α-Ge, Ga–vacancy pair (VGe–GaGe), at the measured lattice, charge -3, atom: Ga with 3 Ge at 2.42 to 2.43 Å, part of the defect
functional: r²SCAN
QTAIM atomic charge of Ga in the ground state: 0.37 e